First-principles data

low-density a-InGaZnO₄ (ρ = 5.24 g/cm³), In atom (bonded to 5 O; 2.58 Å from the defect) at interstitial H (charge -1; as a hydroxyl; nearest metals Ga at 2.5 Å, In at 2.6 Å, In at 2.8 Å, In at 2.8 Å and In at 3.1 Å) | LAK on r2SCAN geometries (remark: such values missed their lab check, which had only other elements; a learned potential made the glass; metals trap two of the electrons, and in HSE06 such forms are almost never as stable as charge +1) | QCC C_Q for In-115: 126 MHz